First-principles data

Task: estimate the r²SCAN result for trigonal Al4PAs3 in P3m1.
Answer: heat of formation -0.7 eV per atom

Q: What does r²SCAN give for trigonal Pb3Zn3Se5Te in P3m1?
A: The heat of formation is -0.6 eV per atom.